Within r²SCAN ΔSCF on r²SCAN+rVV10 geometries, a surface O atom (bonded to Si, and to Hf of the adsorbate; 0.3 Å below the adsorbate-free surface's top heavy atom) beside the adsorbed product of the step Hf-O-H* + SiH(NMe2)3 → Hf-O-SiH(NMe2)2* + HNMe2 (earlier: HfCl4 binds at O-H and loses Cl as HCl, then H2O replaces the grafted group's Cl with OH, releasing HCl (three times)) on α-cristobalite SiO2(101) surface with 4.9 single silanol groups per nm² (adsorbate coverage of 0.61 per nm²) (remark: its lab check passed, but had no case like this; the product may have lower forms) is found to have an O 1s binding energy (referenced to the vacuum level of the adsorbate-free surface, calibrated to one measured line) of 536.86 eV, an oxygen 1s core-electron binding energy shift (ΔCEBE) from the same level in the substrate of -1.11 eV, an initial-state contribution to the O 1s core-level shift relative to the substrate peak of -0.54 eV and a ΔBE_final(O 1s) vs. substrate peak of -0.57 eV.